Computed values

## surface step CH2CC* + O* → CHCC* + OH* on the (321) face of molybdenum
RPBE//rev-vdW-DF2 results
ΔE‡ from the separately adsorbed reactants: 1.51 eV

## amorphous indium-zinc oxide (2:1 In:Zn), In atom (bonded to 5 O; 3.51 Å from the defect) at an O vacancy holding one H (charge +1; as H on metal; the missing O was bonded to 3 In; nearest metals In at 1.8 Å, In at 2.1 Å, In at 3.5 Å, In at 3.6 Å and In at 3.6 Å)
r2SCAN results
remark: such values missed their lab check, which had only other elements; a learned potential made the glass; includes a lasting rearrangement of the glass
nuclear quadrupole interaction constant C_Q(¹¹⁵In): -190 MHz
η (EFG): 0.44